Compound, Space group, System, Theory, Remark, Result
CdHgOSe, "Pca2_1, No. 29", -, GGA-PBEsol, -, density of states within about 0.4 eV of the Fermi energy 0.237 states/eV per atom; Voigt–Reuss–Hill shear modulus 12.95 GPa; E_Hill 36.27 GPa; Poisson's ratio (Voigt–Reuss–Hill average) 0.401; longitudinal wave velocity of the polycrystalline aggregate 3.124 km s⁻¹; transverse acoustic velocity vT in polycrystalline form 1.271 km s⁻¹
YZrZn2, -, "(110) film, about 7 Å thick (on the ordered crystal's own axes)", HSEsol, -, density of states within about 0.2 eV of the Fermi energy 0.855 states/eV per atom
In2ZrTe3 (indium zirconium telluride), "C2/m, No. 12", -, vdW-DF3-opt2, -, formation energy from the elements -0.55 eV atom⁻¹
Pd2AsSe(001) surface, "P2_1/c, No. 14", 14.2 Å film, TM, doubtful: it includes the strain energy of another functional's geometry, surface energy σ 1.03 J m⁻²
HfZrSnS2Te3Se, Cm, -, GGA-PBEsol, -, density of states within about 0.4 eV of the Fermi energy 0.370 states/eV per atom
hexagonal tungsten disilicide, -, "point defect Na_Si, 1 in 18", r²SCAN, -, lattice parameter a 4.646 Å; lattice parameter c 6.547 Å; avg. dopant–NN distance (10 neighbors) 2.687 Å; volume change per atom 1.875 %
BaCaMn2O5 (barium calcium manganese oxide), "P4/mmm, No. 123", "neutral point defect Ca_Mn, 36-atom cell", HSEsol, not the ground state, total magnetization of the cell 27 μ_B; maximum local spin moment 3.468 μ_B
HfAg intermetallic, "P4/nmm, No. 129", "(001)-oriented surface, 13.1 Å film", GGA-PBEsol, -, calculated band gap 0.00 eV
Nb2RhCo2 intermetallic, "P4/mbm, No. 127", "(100)-oriented surface, 10.1 Å film", HSEsol, -, WF 4.10 eV
HfTi4C5 (hafnium titanium carbide), "I4/mmm, No. 139", -, PET-MAD-S 1.6 (machine-learned potential), -, formation energy from the elements -1.03 eV atom⁻¹
MgCuHfO4, Imma, -, MACE-MPA-0 (machine-learned potential), -, formation energy from the elements -2.45 eV atom⁻¹
MgZnSSe(10-10) surface, "P6_3mc, No. 186", 3.5 Å film, HSE, -, valence band maximum below the vacuum level 6.57 eV